Relaxed structures from a DFT study of Pt on Nb's site at the 1/2⟨111⟩ screw dislocation in Nb (Im-3m)

They can include metastable forms and reference structures, such as a clean host or a free molecule. Learned potentials proposed many of the starting structures, and made any amorphous part.

The defect in the dipole's cell (Nb404Pt), relaxed in PBEsol with the first 222 atoms held:
405
Lattice="20.0833 -20.8592 1.4861 20.0833 20.8592 -1.4861 0 0 8.5031" pbc="T T T"
Nb 20.99 17.399 -1.175
Nb 11.526 10.426 -0.655
Nb 15.645 8.146 -0.403
Nb 15.648 12.7 -0.422
Nb 19.699 5.807 -0.261
Nb 19.711 10.424 -0.332
Nb 19.703 15.042 -0.294
Nb 15.62 3.591 -0.241
Nb 19.57 1.177 -0.067
Nb 6.013 5.881 -0.106
Nb 19.572 19.676 -0.13
Nb 15.473 -1.025 0.122
Nb 10.142 3.651 0.221
Nb 10.147 8.156 0.206
Nb 27.484 -3.616 0.392
Nb 4.822 -1.022 0.353
Nb 14.277 5.873 0.534
Nb 14.278 10.423 0.451
Nb 18.362 8.129 0.621
Nb 18.365 12.718 0.604
Nb 22.359 15.099 0.624
Nb 8.775 1.329 0.714
Nb 4.669 3.598 0.686
Nb 18.322 17.317 0.713
Nb 31.622 -5.887 0.841
Nb 18.316 3.533 0.764
Nb 22.243 1.089 0.862
Nb 14.212 1.311 0.86
Nb 18.139 -1.093 1.017
Nb 8.76 5.883 1.038
Nb 22.065 -3.538 1.114
Nb 35.714 -3.602 1.193
Nb 3.562 -3.392 1.203
Nb 7.447 -1.036 1.178
Nb 22.019 -8.134 1.258
Nb 26.105 -5.878 1.344
Nb 12.903 8.155 1.34
Nb 12.908 12.694 1.323
Nb 26.103 -10.428 1.428
Nb 3.401 1.272 1.47
Nb 12.898 3.611 1.486
Nb 17.011 10.423 1.508
Nb 17.003 5.857 1.586
Nb 21.047 12.747 1.558
Nb 17.01 14.989 1.551
Nb 30.235 -8.16 1.673
Nb 30.24 -3.655 1.658
Nb 10.145 -1.034 1.655
Nb 20.987 3.453 1.705
Nb 20.99 17.399 1.659
Nb 16.892 1.268 1.823
Nb 7.389 3.617 1.793
Nb 20.811 -1.182 1.946
Nb 20.809 -19.681 2.008
Nb 34.369 -5.885 1.985
Nb 20.682 -5.812 2.14
Nb 24.762 -3.595 2.12
Nb 12.847 -1.041 2.131
Nb 11.53 5.879 2.225
Nb 11.526 10.426 2.18
Nb 24.733 -12.705 2.3
Nb 24.736 -8.151 2.282
Nb 2.158 -1.094 2.29
Nb 6.077 1.315 2.434
Nb 15.645 8.146 2.431
Nb 15.648 12.7 2.413
Nb 28.855 -10.43 2.534
Nb 28.852 -5.884 2.488
Nb 19.711 10.424 2.502
Nb 19.703 15.042 2.541
Nb 11.511 1.324 2.578
Nb 15.62 3.591 2.593
Nb 19.699 5.807 2.573
Nb 6.013 5.881 2.729
Nb 19.572 19.676 2.705
Nb 19.57 1.177 2.767
Nb 32.993 -3.622 2.92
Nb 23.49 -1.273 2.89
Nb 19.394 -3.457 3.008
Nb 15.473 -1.025 2.956
Nb 10.147 8.156 3.04
Nb 23.378 -5.862 3.127
Nb 10.142 3.651 3.055
Nb 23.371 -14.994 3.162
Nb 23.37 -10.428 3.205
Nb 27.484 -3.616 3.227
Nb 4.822 -1.022 3.187
Nb 14.278 10.423 3.285
Nb 27.473 -12.699 3.39
Nb 27.478 -8.159 3.373
Nb 14.277 5.873 3.369
Nb 18.365 12.718 3.439
Nb 8.775 1.329 3.548
Nb 4.669 3.598 3.52
Nb 18.362 8.129 3.456
Nb 22.359 15.099 3.459
Nb 18.322 17.317 3.547
Nb 18.316 3.533 3.599
Nb 31.622 -5.887 3.676
Nb 22.243 1.089 3.696
Nb 14.212 1.311 3.694
Nb 22.065 -3.538 3.949
Nb 18.139 -1.093 3.851
Nb 8.76 5.883 3.872
Nb 22.059 -17.322 4
Nb 35.714 -3.602 4.027
Nb 3.562 -3.392 4.038
Nb 7.447 -1.036 4.012
Nb 22.019 -8.134 4.092
Nb 26.105 -5.878 4.179
Nb 12.903 8.155 4.175
Nb 12.908 12.694 4.157
Nb 26.103 -10.428 4.262
Nb 3.401 1.272 4.305
Nb 12.898 3.611 4.321
Nb 17.011 10.423 4.342
Nb 17.003 5.857 4.421
Nb 21.047 12.747 4.392
Nb 17.01 14.989 4.386
Nb 30.235 -8.16 4.508
Nb 30.24 -3.655 4.492
Nb 10.145 -1.034 4.489
Nb 20.987 3.453 4.539
Nb 20.99 17.399 4.494
Nb 7.389 3.617 4.627
Nb 16.892 1.268 4.657
Nb 20.809 -19.681 4.843
Nb 34.369 -5.885 4.819
Nb 20.811 -1.182 4.78
Nb 20.682 -5.812 4.975
Nb 24.762 -3.596 4.954
Nb 12.847 -1.041 4.966
Nb 11.526 10.426 5.014
Nb 24.733 -12.705 5.135
Nb 24.736 -8.151 5.116
Nb 2.158 -1.094 5.124
Nb 11.53 5.879 5.059
Nb 15.648 12.7 5.247
Nb 28.852 -5.884 5.322
Nb 6.077 1.315 5.268
Nb 15.645 8.146 5.265
Nb 19.711 10.424 5.336
Nb 28.855 -10.43 5.368
Nb 11.511 1.324 5.412
Nb 15.62 3.591 5.428
Nb 19.699 5.807 5.407
Nb 19.703 15.042 5.375
Nb 19.572 19.676 5.539
Nb 19.57 1.177 5.602
Nb 6.013 5.881 5.563
Nb 23.49 -1.273 5.725
Nb 32.993 -3.622 5.755
Nb 19.394 -3.457 5.843
Nb 15.473 -1.025 5.79
Nb 10.142 3.651 5.89
Nb 10.147 8.156 5.874
Nb 23.371 -14.994 5.996
Nb 23.37 -10.427 6.039
Nb 23.378 -5.862 5.961
Nb 4.822 -1.022 6.022
Nb 27.484 -3.616 6.061
Nb 14.278 10.423 6.12
Nb 27.473 -12.699 6.225
Nb 27.478 -8.159 6.207
Nb 14.277 5.873 6.203
Nb 18.362 8.129 6.29
Nb 18.365 12.718 6.273
Nb 22.359 15.099 6.293
Nb 8.775 1.329 6.382
Nb 18.316 3.533 6.433
Nb 4.669 3.598 6.355
Nb 18.322 17.317 6.382
Nb 31.622 -5.887 6.51
Nb 22.243 1.089 6.53
Nb 14.212 1.311 6.529
Nb 18.139 -1.093 6.686
Nb 8.76 5.883 6.706
Nb 22.059 -17.322 6.834
Nb 22.065 -3.538 6.783
Nb 7.447 -1.036 6.847
Nb 22.019 -8.134 6.926
Nb 35.714 -3.602 6.861
Nb 3.562 -3.392 6.872
Nb 26.105 -5.878 7.013
Nb 12.903 8.155 7.009
Nb 12.908 12.694 6.991
Nb 26.103 -10.428 7.097
Nb 3.401 1.272 7.139
Nb 12.898 3.611 7.155
Nb 17.011 10.423 7.177
Nb 21.047 12.747 7.226
Nb 17.01 14.989 7.22
Nb 30.235 -8.16 7.342
Nb 30.24 -3.655 7.327
Nb 10.145 -1.034 7.324
Nb 17.003 5.857 7.255
Nb 20.987 3.453 7.373
Nb 16.892 1.268 7.491
Nb 7.389 3.617 7.461
Nb 20.811 -1.182 7.614
Nb 20.809 -19.681 7.677
Nb 34.369 -5.885 7.653
Nb 20.682 -5.812 7.809
Nb 24.762 -3.595 7.789
Nb 12.847 -1.041 7.8
Nb 11.53 5.879 7.894
Nb 24.733 -12.705 7.969
Nb 24.736 -8.151 7.951
Nb 2.158 -1.094 7.958
Nb 6.077 1.315 8.103
Nb 28.855 -10.43 8.202
Nb 28.852 -5.884 8.157
Nb 11.511 1.324 8.247
Nb 32.993 -3.622 8.589
Nb 23.49 -1.273 8.559
Nb 19.394 -3.457 8.677
Nb 23.371 -14.994 8.831
Nb 23.378 -5.862 8.795
Nb 23.37 -10.427 8.874
Nb 27.478 -8.159 9.042
Nb 27.473 -12.699 9.059
Nb 22.059 -17.322 9.669
Nb 27.619 10.417 -0.611
Nb 23.68 8.081 -0.386
Nb 23.692 12.773 -0.401
Nb 34.169 3.393 -0.139
Nb 30.241 1.046 0.224
Nb 30.234 5.754 0.199
Nb 36.977 -1.274 0.41
Nb 26.313 8.073 0.416
Nb 26.314 12.778 0.417
Nb 11.458 -8.114 0.645
Nb 11.462 -3.394 0.558
Nb 26.297 3.372 0.573
Nb 22.356 5.75 0.648
Nb 22.371 10.428 0.58
Nb 32.932 1.051 0.708
Nb 36.818 3.393 0.688
Nb 7.542 -5.734 0.909
Nb 26.172 -1.313 1.016
Nb 32.844 5.759 0.96
Nb 18.022 -5.759 1.228
Nb 31.606 -1.325 1.165
Nb 28.927 8.08 1.204
Nb 18.03 -15.103 1.27
Nb 22.02 -12.723 1.279
Nb 18.017 -10.43 1.308
Nb 14.085 -3.377 1.294
Nb 28.917 3.386 1.318
Nb 14.065 -8.102 1.447
Nb 25.002 10.427 1.423
Nb 14.106 -12.785 1.481
Nb 35.555 1.026 1.533
Nb 24.993 5.723 1.486
Nb 24.994 15.131 1.471
Nb 21.045 8.103 1.57
Nb 10.15 -10.454 1.671
Nb 10.149 -5.754 1.67
Nb 24.913 1.022 1.753
Nb 31.552 3.416 1.941
Nb 6.209 -3.373 2.03
Nb 31.544 8.081 1.993
Nb 16.734 -3.394 2.12
Nb 28.876 -1.325 2.13
Nb 20.683 -15.049 2.178
Nb 20.675 -10.427 2.216
Nb 27.624 10.415 2.22
Nb 16.722 -12.776 2.3
Nb 16.689 -8.09 2.269
Nb 34.301 -1.314 2.281
Nb 27.626 5.736 2.27
Nb 12.76 -5.744 2.422
Nb 38.22 1.09 2.427
Nb 23.687 8.081 2.441
Nb 23.693 12.775 2.433
Nb 12.762 -10.466 2.468
Nb 27.543 1.039 2.571
Nb 23.648 3.385 2.586
Nb 8.837 -8.089 2.702
Nb 34.176 3.375 2.7
Nb 8.834 -3.387 2.767
Nb 30.238 5.757 3.042
Nb 19.391 -17.405 3.061
Nb 19.335 -8.106 3.147
Nb 30.244 1.047 3.056
Nb 19.341 -12.752 3.167
Nb 15.385 -5.733 3.216
Nb 36.978 -1.276 3.244
Nb 15.388 -15.123 3.256
Nb 15.378 -10.442 3.292
Nb 26.288 8.072 3.26
Nb 26.316 12.775 3.254
Nb 11.461 -3.393 3.393
Nb 26.3 3.375 3.409
Nb 22.37 10.428 3.412
Nb 11.457 -8.118 3.472
Nb 32.93 1.052 3.543
Nb 36.815 3.396 3.521
Nb 22.354 5.751 3.48
Nb 7.54 -5.732 3.747
Nb 32.844 5.745 3.801
Nb 26.172 -1.314 3.851
Nb 31.606 -1.325 4
Nb 28.929 8.08 4.046
Nb 18.029 -15.107 4.106
Nb 22.02 -12.723 4.112
Nb 18.016 -10.425 4.144
Nb 18.021 -5.758 4.063
Nb 14.086 -3.376 4.128
Nb 28.921 3.39 4.14
Nb 14.068 -12.786 4.31
Nb 14.075 -8.081 4.288
Nb 24.984 5.718 4.319
Nb 24.995 10.431 4.256
Nb 24.995 15.131 4.306
Nb 35.555 1.024 4.369
Nb 21.041 8.103 4.404
Nb 10.153 -10.453 4.515
Nb 10.152 -5.753 4.502
Nb 24.913 1.023 4.587
Nb 31.551 3.415 4.789
Nb 6.208 -3.37 4.864
Nb 31.539 8.08 4.858
Nb 20.681 -15.049 5.014
Nb 16.736 -3.392 4.954
Nb 28.874 -1.322 4.964
Nb 16.713 -12.775 5.124
Nb 20.673 -10.427 5.053
Nb 16.687 -8.092 5.101
Nb 34.3 -1.315 5.115
Nb 27.622 5.736 5.111
Nb 27.621 10.415 5.06
Nb 12.763 -10.453 5.309
Nb 12.757 -5.741 5.258
Nb 38.221 1.089 5.262
Nb 23.683 8.081 5.277
Nb 23.691 12.773 5.268
Nb 27.541 1.044 5.408
Nb 23.646 3.386 5.42
Nb 8.839 -8.09 5.526
Nb 34.181 3.373 5.524
Nb 8.834 -3.389 5.603
Nb 19.389 -17.406 5.896
Nb 30.238 1.048 5.892
Nb 30.237 5.772 5.884
Nb 19.336 -12.752 6.003
Nb 19.334 -8.105 5.982
Nb 15.386 -15.121 6.098
Nb 15.374 -10.443 6.133
Nb 15.385 -5.73 6.051
Nb 36.977 -1.274 6.078
Nb 26.28 8.072 6.086
Nb 26.314 12.777 6.087
Nb 11.462 -3.393 6.227
Nb 26.298 3.374 6.243
Nb 22.368 10.428 6.249
Nb 11.458 -8.118 6.321
Nb 22.353 5.751 6.317
Nb 32.932 1.048 6.376
Nb 36.818 3.391 6.356
Nb 7.54 -5.733 6.583
Nb 32.851 5.743 6.645
Nb 26.172 -1.313 6.685
Nb 31.605 -1.325 6.834
Nb 18.023 -15.103 6.939
Nb 22.015 -12.723 6.946
Nb 18.022 -5.758 6.898
Nb 28.891 8.081 6.876
Nb 18.009 -10.43 6.978
Nb 14.086 -3.375 6.964
Nb 28.929 3.409 6.977
Nb 14.078 -8.078 7.111
Nb 24.995 10.427 7.092
Nb 24.995 15.13 7.141
Nb 14.068 -12.785 7.155
Nb 35.554 1.026 7.206
Nb 24.984 5.722 7.156
Nb 21.041 8.103 7.237
Nb 10.149 -5.756 7.339
Nb 10.152 -10.467 7.354
Nb 24.912 1.023 7.422
Nb 31.552 3.409 7.617
Nb 6.21 -3.373 7.698
Pt 31.545 8.077 7.676
Nb 20.68 -15.049 7.847
Nb 16.735 -3.393 7.788
Nb 28.874 -1.323 7.799
Nb 20.672 -10.426 7.885
Nb 16.689 -8.088 7.938
Nb 34.3 -1.314 7.95
Nb 27.622 5.733 7.943
Nb 16.688 -12.776 7.968
Nb 12.76 -5.742 8.091
Nb 38.221 1.09 8.096
Nb 12.766 -10.451 8.152
Nb 27.542 1.045 8.237
Nb 23.646 3.387 8.256
Nb 8.849 -8.111 8.367
Nb 8.835 -3.389 8.436
Nb 19.39 -17.404 8.73
Nb 19.343 -12.752 8.83
Nb 19.335 -8.107 8.815
Nb 15.39 -15.125 8.929
Nb 15.384 -5.734 8.889
Nb 15.379 -10.44 8.964

The defect in the dipole's cell (Nb404Pt), relaxed in PBEsol with the first 222 atoms held:
405
Lattice="20.0833 -20.8592 1.4861 20.0833 20.8592 -1.4861 0 0 8.5031" pbc="T T T"
Nb 20.99 17.399 -1.175
Nb 27.617 10.427 -0.593
Nb 15.645 8.146 -0.403
Nb 23.689 8.079 -0.38
Nb 15.648 12.7 -0.422
Nb 23.69 12.772 -0.394
Nb 19.711 10.424 -0.332
Nb 19.703 15.042 -0.294
Nb 34.175 3.365 -0.151
Nb 15.62 3.591 -0.241
Nb 6.013 5.881 -0.106
Nb 19.572 19.676 -0.13
Nb 10.142 3.651 0.221
Nb 36.981 -1.276 0.408
Nb 4.822 -1.022 0.353
Nb 26.309 8.07 0.441
Nb 26.31 12.783 0.428
Nb 14.277 5.873 0.534
Nb 14.278 10.423 0.451
Nb 11.457 -8.085 0.644
Nb 11.462 -3.385 0.558
Nb 18.362 8.129 0.621
Nb 22.372 10.425 0.586
Nb 18.365 12.718 0.604
Nb 22.359 15.099 0.624
Nb 8.775 1.329 0.714
Nb 36.821 3.387 0.676
Nb 4.669 3.598 0.686
Nb 18.322 17.317 0.713
Nb 7.535 -5.726 0.917
Nb 14.212 1.311 0.86
Nb 32.847 5.721 0.962
Nb 8.76 5.883 1.038
Nb 3.562 -3.392 1.203
Nb 7.447 -1.036 1.178
Nb 28.925 8.08 1.235
Nb 18.022 -15.104 1.255
Nb 12.903 8.155 1.34
Nb 14.072 -8.076 1.438
Nb 25.001 10.426 1.438
Nb 14.071 -12.788 1.451
Nb 35.56 1.017 1.526
Nb 3.401 1.272 1.47
Nb 12.898 3.611 1.486
Nb 17.011 10.423 1.508
Nb 24.991 15.132 1.475
Nb 17.003 5.857 1.586
Nb 21.045 8.102 1.573
Nb 21.047 12.747 1.558
Nb 17.01 14.989 1.551
Nb 10.149 -10.432 1.682
Nb 10.148 -5.739 1.67
Nb 10.145 -1.034 1.655
Nb 20.99 17.399 1.659
Nb 7.389 3.617 1.793
Nb 20.809 -19.681 2.008
Nb 6.207 -3.37 2.03
Nb 31.542 8.079 2.007
Nb 12.847 -1.041 2.131
Nb 20.678 -15.047 2.173
Nb 11.53 5.879 2.225
Nb 27.617 10.427 2.242
Nb 16.691 -12.777 2.273
Nb 2.158 -1.094 2.29
Nb 12.761 -5.727 2.421
Nb 38.224 1.089 2.424
Nb 6.077 1.315 2.434
Nb 15.645 8.146 2.431
Nb 15.648 12.7 2.413
Nb 23.69 12.772 2.44
Nb 12.764 -10.432 2.472
Nb 23.689 8.079 2.455
Nb 19.711 10.424 2.502
Nb 19.703 15.042 2.541
Nb 11.511 1.324 2.578
Nb 15.62 3.591 2.593
Nb 8.84 -8.084 2.707
Nb 34.175 3.365 2.683
Nb 6.013 5.881 2.729
Nb 19.572 19.676 2.705
Nb 8.831 -3.384 2.768
Nb 19.392 -17.403 3.054
Nb 10.142 3.651 3.055
Nb 15.39 -15.137 3.239
Nb 23.371 -14.994 3.162
Nb 36.981 -1.276 3.243
Nb 4.822 -1.022 3.187
Nb 15.38 -10.431 3.275
Nb 26.309 8.07 3.276
Nb 14.278 10.423 3.285
Nb 26.31 12.783 3.262
Nb 11.462 -3.385 3.392
Nb 14.277 5.873 3.369
Nb 22.372 10.425 3.42
Nb 18.365 12.718 3.439
Nb 11.457 -8.085 3.478
Nb 8.775 1.329 3.548
Nb 36.821 3.387 3.51
Nb 4.669 3.598 3.52
Nb 18.362 8.129 3.456
Nb 22.359 15.099 3.459
Nb 18.322 17.317 3.547
Nb 14.212 1.311 3.694
Nb 7.535 -5.726 3.752
Nb 32.847 5.721 3.796
Nb 8.76 5.883 3.872
Nb 22.059 -17.322 4
Nb 3.562 -3.392 4.038
Nb 7.447 -1.036 4.012
Nb 18.022 -15.104 4.089
Nb 28.925 8.08 4.069
Nb 12.903 8.155 4.175
Nb 14.071 -12.788 4.286
Nb 14.072 -8.076 4.272
Nb 3.401 1.272 4.305
Nb 12.898 3.611 4.321
Nb 17.011 10.423 4.342
Nb 25.001 10.426 4.272
Nb 24.991 15.132 4.309
Nb 35.56 1.017 4.36
Nb 17.003 5.857 4.421
Nb 21.044 8.102 4.407
Nb 21.047 12.747 4.392
Nb 17.01 14.989 4.386
Nb 10.149 -10.432 4.517
Nb 10.148 -5.739 4.504
Nb 10.145 -1.034 4.489
Nb 20.99 17.399 4.494
Nb 7.389 3.617 4.627
Nb 20.809 -19.681 4.843
Nb 31.542 8.079 4.841
Nb 6.207 -3.37 4.864
Nb 20.678 -15.047 5.007
Nb 12.847 -1.041 4.966
Nb 16.691 -12.777 5.107
Nb 2.158 -1.094 5.124
Nb 11.53 5.879 5.059
Nb 27.617 10.427 5.076
Nb 15.648 12.7 5.247
Nb 12.764 -10.432 5.306
Nb 12.761 -5.727 5.255
Nb 38.224 1.089 5.258
Nb 6.077 1.315 5.268
Nb 15.645 8.146 5.265
Nb 23.689 8.079 5.289
Nb 19.711 10.424 5.336
Nb 23.69 12.772 5.275
Nb 11.511 1.324 5.412
Nb 15.62 3.591 5.428
Nb 19.703 15.042 5.375
Nb 8.84 -8.084 5.541
Nb 34.175 3.365 5.518
Nb 19.572 19.676 5.539
Nb 8.831 -3.384 5.602
Nb 6.013 5.881 5.563
Nb 19.392 -17.404 5.888
Nb 10.142 3.651 5.89
Nb 23.371 -14.994 5.996
Nb 4.822 -1.022 6.022
Nb 15.39 -15.137 6.073
Nb 15.38 -10.431 6.11
Nb 36.981 -1.276 6.077
Nb 26.309 8.07 6.11
Nb 14.278 10.423 6.12
Nb 26.31 12.783 6.096
Nb 11.462 -3.385 6.226
Nb 14.277 5.873 6.203
Nb 11.457 -8.085 6.313
Nb 36.821 3.387 6.344
Nb 18.362 8.129 6.29
Nb 22.372 10.425 6.254
Nb 18.365 12.718 6.273
Nb 22.359 15.099 6.293
Nb 8.775 1.329 6.382
Nb 4.669 3.598 6.355
Nb 18.322 17.317 6.382
Nb 14.212 1.311 6.529
Nb 7.535 -5.726 6.586
Nb 32.847 5.721 6.63
Nb 8.76 5.883 6.706
Nb 22.059 -17.322 6.834
Nb 7.447 -1.036 6.847
Nb 18.022 -15.104 6.923
Nb 3.562 -3.392 6.872
Nb 28.925 8.08 6.903
Nb 12.903 8.155 7.009
Nb 14.071 -12.788 7.12
Nb 14.072 -8.075 7.106
Nb 3.401 1.272 7.139
Nb 25.001 10.426 7.107
Nb 24.991 15.132 7.143
Nb 35.56 1.017 7.195
Nb 12.898 3.611 7.155
Nb 21.045 8.102 7.242
Nb 17.011 10.423 7.177
Nb 21.047 12.747 7.226
Nb 17.01 14.989 7.22
Nb 10.148 -5.739 7.339
Nb 10.145 -1.034 7.324
Nb 17.003 5.857 7.255
Nb 10.149 -10.432 7.351
Nb 7.389 3.617 7.461
Nb 20.809 -19.681 7.677
Nb 6.207 -3.37 7.699
Nb 31.542 8.079 7.675
Nb 20.678 -15.047 7.841
Nb 12.847 -1.041 7.8
Nb 16.691 -12.777 7.942
Nb 11.53 5.879 7.894
Nb 2.158 -1.094 7.958
Nb 12.764 -10.432 8.14
Nb 12.761 -5.727 8.089
Nb 38.224 1.089 8.092
Nb 6.077 1.315 8.103
Nb 11.511 1.324 8.247
Nb 8.84 -8.084 8.375
Nb 8.831 -3.384 8.437
Nb 19.392 -17.403 8.723
Nb 23.371 -14.994 8.831
Nb 15.39 -15.137 8.907
Nb 15.38 -10.431 8.944
Nb 22.059 -17.322 9.669
Nb 11.527 10.428 -0.66
Nb 19.697 5.81 -0.259
Nb 23.641 3.391 -0.228
Nb 19.569 1.177 -0.057
Nb 15.478 -1.028 0.121
Nb 30.225 1.021 0.237
Nb 30.235 5.731 0.212
Nb 10.146 8.158 0.204
Nb 27.465 -3.624 0.379
Nb 26.291 3.36 0.597
Nb 32.931 1.029 0.701
Nb 22.356 5.755 0.657
Nb 31.612 -5.884 0.83
Nb 18.313 3.533 0.767
Nb 22.228 1.111 0.881
Nb 26.137 -1.332 1.014
Nb 18.148 -1.099 1.021
Nb 22.099 -3.529 1.113
Nb 18.042 -5.753 1.224
Nb 35.71 -3.601 1.191
Nb 31.592 -1.337 1.153
Nb 22.014 -12.722 1.274
Nb 18.01 -10.427 1.293
Nb 22.023 -8.138 1.259
Nb 26.102 -5.878 1.318
Nb 14.093 -3.373 1.293
Nb 28.919 3.374 1.331
Nb 12.907 12.699 1.316
Nb 26.101 -10.426 1.417
Nb 24.993 5.72 1.508
Nb 30.231 -3.654 1.65
Nb 30.229 -8.159 1.66
Nb 20.983 3.455 1.713
Nb 24.898 1.016 1.774
Nb 16.892 1.264 1.826
Nb 34.365 -5.883 1.98
Nb 20.826 -1.185 1.956
Nb 31.55 3.375 1.951
Nb 20.713 -5.801 2.133
Nb 24.761 -3.593 2.105
Nb 16.746 -3.394 2.118
Nb 28.838 -1.341 2.128
Nb 20.672 -10.425 2.209
Nb 11.528 10.427 2.173
Nb 24.729 -12.704 2.297
Nb 16.7 -8.081 2.258
Nb 24.74 -8.139 2.266
Nb 34.3 -1.319 2.275
Nb 27.622 5.718 2.297
Nb 28.853 -10.431 2.524
Nb 28.836 -5.883 2.465
Nb 27.532 1.031 2.603
Nb 23.643 3.394 2.608
Nb 19.697 5.809 2.574
Nb 19.564 1.175 2.778
Nb 32.987 -3.619 2.911
Nb 23.495 -1.276 2.909
Nb 19.4 -3.457 3.019
Nb 15.475 -1.028 2.956
Nb 30.235 5.732 3.045
Nb 10.148 8.154 3.038
Nb 19.346 -8.098 3.14
Nb 23.397 -5.851 3.126
Nb 30.225 1.019 3.07
Nb 19.333 -12.752 3.157
Nb 23.373 -10.423 3.202
Nb 15.393 -5.727 3.208
Nb 27.462 -3.619 3.221
Nb 27.473 -12.702 3.385
Nb 27.482 -8.174 3.361
Nb 26.291 3.358 3.43
Nb 32.93 1.028 3.536
Nb 22.357 5.755 3.493
Nb 18.312 3.532 3.604
Nb 31.61 -5.884 3.666
Nb 22.23 1.103 3.707
Nb 26.154 -1.326 3.858
Nb 18.148 -1.098 3.855
Nb 35.711 -3.601 4.025
Nb 22.089 -3.533 3.95
Nb 31.588 -1.34 3.986
Nb 22.014 -12.721 4.11
Nb 18.011 -10.427 4.129
Nb 22.024 -8.136 4.081
Nb 18.039 -5.755 4.059
Nb 14.089 -3.373 4.127
Nb 26.102 -5.871 4.16
Nb 28.921 3.376 4.167
Nb 12.906 12.697 4.151
Nb 26.101 -10.432 4.251
Nb 24.995 5.719 4.343
Nb 30.238 -8.162 4.493
Nb 30.228 -3.655 4.476
Nb 20.984 3.453 4.547
Nb 24.9 1.014 4.613
Nb 16.891 1.263 4.662
Nb 34.364 -5.882 4.815
Nb 20.827 -1.19 4.797
Nb 31.551 3.375 4.784
Nb 20.673 -10.422 5.046
Nb 20.714 -5.799 4.981
Nb 24.761 -3.595 4.968
Nb 16.744 -3.393 4.953
Nb 28.842 -1.347 4.978
Nb 11.529 10.425 5.01
Nb 24.732 -12.703 5.132
Nb 16.699 -8.079 5.092
Nb 24.742 -8.139 5.107
Nb 34.299 -1.32 5.109
Nb 27.622 5.719 5.132
Nb 28.837 -5.886 5.308
Nb 28.855 -10.433 5.359
Nb 27.533 1.034 5.428
Nb 23.642 3.385 5.441
Nb 19.699 5.805 5.409
Nb 19.571 1.173 5.612
Nb 32.984 -3.62 5.747
Nb 23.492 -1.269 5.75
Nb 19.4 -3.457 5.842
Nb 15.476 -1.028 5.792
Nb 30.23 1.021 5.904
Nb 30.235 5.731 5.88
Nb 10.148 8.154 5.871
Nb 19.335 -12.748 5.99
Nb 23.371 -10.421 6.036
Nb 19.35 -8.097 5.974
Nb 23.408 -5.843 5.966
Nb 15.392 -5.726 6.044
Nb 27.447 -3.626 6.064
Nb 27.473 -12.702 6.221
Nb 27.487 -8.18 6.186
Nb 26.292 3.361 6.265
Nb 22.359 5.753 6.327
Nb 32.932 1.029 6.37
Nb 18.313 3.53 6.437
Nb 31.612 -5.885 6.499
Nb 22.242 1.082 6.552
Nb 26.153 -1.315 6.699
Nb 18.147 -1.099 6.691
Nb 22.092 -3.53 6.795
Nb 31.591 -1.339 6.82
Nb 22.015 -12.72 6.943
Nb 22.037 -8.114 6.924
Nb 18.038 -5.752 6.891
Nb 35.709 -3.601 6.859
Nb 18.011 -10.425 6.963
Nb 26.115 -5.897 6.989
Nb 14.091 -3.373 6.961
Nb 28.919 3.373 7.002
Nb 12.905 12.698 6.985
Nb 26.102 -10.431 7.087
Nb 24.994 5.718 7.177
Nb 30.233 -8.164 7.328
Nb 30.21 -3.655 7.311
Nb 24.902 1.015 7.445
Nb 20.984 3.456 7.377
Nb 16.892 1.264 7.495
Nb 34.364 -5.883 7.649
Nb 20.825 -1.185 7.629
Nb 31.549 3.375 7.619
Nb 20.713 -5.801 7.809
Pt 24.77 -3.589 7.788
Nb 16.747 -3.395 7.79
Nb 28.844 -1.34 7.804
Nb 20.672 -10.423 7.875
Nb 16.7 -8.08 7.927
Nb 24.743 -8.142 7.938
Nb 34.299 -1.321 7.943
Nb 24.731 -12.704 7.966
Nb 27.621 5.718 7.966
Nb 28.838 -5.882 8.139
Nb 28.855 -10.434 8.198
Nb 27.521 1.016 8.272
Nb 32.982 -3.62 8.579
Nb 23.482 -1.249 8.584
Nb 19.426 -3.458 8.679
Nb 19.333 -12.751 8.826
Nb 19.347 -8.102 8.809
Nb 23.397 -5.857 8.787
Nb 23.37 -10.425 8.868
Nb 15.395 -5.727 8.877
Nb 27.47 -8.154 9.02
Nb 27.472 -12.7 9.055
